Simulation summary

crystal & space group & case & theory & result \\
\hline
m-zirconium dioxide & - & point defect Nb$_\text{Zr}$, on 1 of 8 sublattice sites & SevenNet-l3i5 (machine-learned potential) & substitution energy E$_{sub}$ 3.22 eV \\
diamond-cubic germanium(111) surface & Fd$\bar{3}$m & H-terminated 16.6 Å slab & PBEsol & E$_{vac}$ − E$_{VBM}$ 4.36 eV \\